Computed values

Formula; System; Functional; Remark; Result
bare Ru(0001) surface; "reaction Ru(tmm)(CO)3 → C7H5O3Ru* + H* (by C-H scission; Ru(tmm)(CO)3 = tricarbonyl(trimethylenemethane)ruthenium) at a full inhibitor layer of 2,2,6,6-tetramethyl-3,5-heptanedione (enol) (bound by Hthd → C11H19O2* + ½ H2; 1.9 per nm²), 1.57 nm² of surface per supercell"; optB88-vdW//r²SCAN+rVV10; "not checked against measurements; an unconfirmed saddle; the inhibitors move aside, over an unknown barrier; the top may be a constrained point on the way into the layer"; "transition-state level, with the zero of energy at the separated reactants 1.75 eV; activation energy from the adsorbed state 2.48 eV; ΔE_TS, inhibited minus uninhibited surface, each at its best site 4.47 eV"
amorphous SiO₂ film surface with an areal OH density of 4.1/nm²; "reaction O-H* + Zr(NMe2)4 → O-Zr(NMe2)3* + HNMe2 (Zr(NMe2)4 = tetrakis(dimethylamido)zirconium) at a full inhibitor layer of (dimethylamino)trimethylsilane (bound by SiMe3(NMe2) + H* → SiC3H9* + C2H7N; 2.8 per nm²), 1.45 nm² of surface per supercell"; optB88-vdW//r²SCAN+rVV10; "not checked against measurements; one patch of a glass that a learned potential made; the slab has a lower form"; "transition-state level, with the zero of energy at the separated reactants 0.54 eV; activation energy from the adsorbed state 1.55 eV; ΔE_r for forming the adsorbed products from the non-interacting reactants -0.19 eV; overall reaction energy, separated reactants to separated products 0.12 eV"
amorphous HfO₂ film surface with an areal OH density of 6.7/nm²; "reaction MoO2Cl2 → MoO2Cl* + Cl* at a full inhibitor layer of trimethoxy(propyl)silane (bound by Si(nPr)(OMe)3 + H* → SiC5H13O2* + CH4O; 2.5 per nm²), less one molecule per cell,, 1.19 nm² of surface per supercell"; HSE06-D3(BJ)//r²SCAN+rVV10; "not checked against measurements; from a constrained structure, not a true saddle; one patch of a glass that a learned potential made"; "transition-state level, with the zero of energy at the separated reactants -1.43 eV; activation energy from the adsorbed state 0.21 eV; ΔE_TS, inhibited minus uninhibited surface, each at its best site 0.41 eV"
bare W(110); "reaction HfCl4 → HfCl3* + Cl* at a full inhibitor layer of C6H6 (bound by C6H6 → C6H5* + ½ H2; 2.7 per nm²), less one molecule per cell,, 1.48 nm² cell"; optB88-vdW//r²SCAN+rVV10; "not checked against measurements; from a constrained structure, not a true saddle"; "transition-state level, with the zero of energy at the separated reactants -2.45 eV; ΔE_TS, inhibited minus uninhibited surface, each at its best site -0.01 eV"
amorphous Al₂O₃ film surface with an areal OH density of 7.2/nm²; "reaction [C4H10O3P]* + Mo(cht)(CO)3 → [C4H10O3P]Mo(cht)(CO)2* + CO (Mo(cht)(CO)3 = tricarbonyl(cycloheptatriene)molybdenum) at a full inhibitor layer of butylphosphonic acid (bound by BuPO3H2 + OH* → PC4H10O3* + H2O; 5.4 per nm²), less one molecule per cell,, 1.11 nm² of surface per supercell"; r²SCAN+rVV10; "not checked against measurements; an unconfirmed saddle; one patch of a glass that a learned potential made; the reference layer relaxed to a lower form; the slab has a lower form"; "transition-state level, with the zero of energy at the separated reactants 1.43 eV; activation energy from the adsorbed state 2.18 eV"
amorphous Si3N4 with 4.3 NH2 and 4.3 NH per nm²; "reaction [C5H7O2]* + Ti(NMe2)4 → NMe2* + [C5H7O2]Ti(NMe2)3 (Ti(NMe2)4 = tetrakis(dimethylamido)titanium) at a full inhibitor layer of acetylacetone (enol) (bound by Hacac + NH2* → C5H7O2* + NH3; 3.4 per nm²), less one molecule per cell,, 1.16 nm² cell"; r²SCAN+rVV10; "not checked against measurements; from a constrained structure, not a true saddle; its edge-sharing tetrahedra may be unusually reactive; one patch of a glass that a learned potential made; the slab has a lower form"; "transition-state level, with the zero of energy at the separated reactants 3.21 eV; activation energy from the adsorbed state 3.87 eV"
bare Cu(111) surface; reaction Ru(chd)(CO)3 → Ru(CO)3* + chd* (Ru(chd)(CO)3 = tricarbonyl(1,3-cyclohexadiene)ruthenium), 0.88 nm² of surface per supercell; rev-vdW-DF2//r²SCAN+rVV10; "r2SCAN+rVV10 missed its lab check on barriers; a lower path may exist; crowded by its periodic images"; "transition-state level, with the zero of energy at the separated reactants -0.52 eV; highest energy barrier from a minimum lying on the path itself 0.34 eV"